Calculated properties

N2O* dissociation to N2* + O* on PF3/Ir(111) with 2.9 PF3 species/nm², lateral cell area: 1.03 nm² by r²SCAN+rVV10//rev-vdW-DF2 (remark: not checked against measurements) → reaction energy at infinite separation of the adsorbed species -2.33 eV